Q: What does DFT (r2SCAN) give for Zr-site Ta in amorphous ZrB₂ (mean over sites) (remark: not checked against measurements; a learned potential made the glass; sites were chosen for an easy hop of the host's atom)?
A: The barrier to hop into a neighbouring Zr vacancy is 2.18 eV.